According to PET-MAD-S 1.6+D3(BJ) (machine-learned potential), Cs2Ca2Cl5Br in Cmmm, orthorhombic has a lowest ω_opt(Γ) (< 0 if imaginary) of -51.84 cm-1.

At the PBE level, the scandium indium nitride Sc2InN3 in Immm, orthorhombic (-3.6% strain along [100], no Poisson relaxation) shows a lowest ω_opt(Γ) (< 0 if imaginary) of 142.2 cm-1, an average electronic part of the relative permittivity of 9.379 and a directionally averaged long-wavelength refractive index of 3.062.

According to PBE, wurtzite mercuric selenide in P63mc, hexagonal (constrained to the CdSe lattice) has a lowest ω_opt(Γ) (< 0 if imaginary) of 18.93 cm-1.

At the PBEsol level, intermetallic Co3Pt in Pm-3m, cubic (under 5 GPa pressure) shows a lowest ω_opt(Γ) (< 0 if imaginary) of 126.8 cm-1.

At the r²SCAN level, cinnabar mercuric telluride shows a lowest ω_opt(Γ) (< 0 if imaginary) of 19.59 cm-1.

At the PBEsol level, Cs2MgS2O6 in R-3m, rhombohedral shows a lowest ω_opt(Γ) (< 0 if imaginary) of 79.37 cm-1.

At the PBE level, the potassium lithium oxide KLi7O4 in P-43m, cubic shows a lowest ω_opt(Γ) (< 0 if imaginary) of -133.6 cm-1, an average electronic part of the relative permittivity of 3.118, a directionally averaged long-wavelength refractive index of 1.766 and a Δn (n_e − n_o) of 0.000.

At the PET-OMat-S+D3(BJ) (machine-learned potential) level, MgZnO2 in P4/mmm (+1.5% biaxial strain in the (001) plane) shows a lowest ω_opt(Γ) (< 0 if imaginary) of 172.8 cm-1.